orthorhombic Al2GaP2N (Imm2), (100) face, 9.0 Å film; PET-OMAD-S (machine-learned potential); surface formation energy 0.96 J m⁻²
NaBiS2 (R-3m), (11-20) surface, 4.1 Å film; optB88-vdW; surface formation energy 0.49 J m⁻²
orthorhombic NiPdGe2 (Pmn2_1), (010) face, 5.6 Å film; MACE-MPA-0 (machine-learned potential); surface formation energy 1.15 J m⁻²
CaC2-type GdC2, (110) face, 13.0 Å film; PET-OMat-S (machine-learned potential) (remark: not the ground state); surface formation energy 0.54 J m⁻²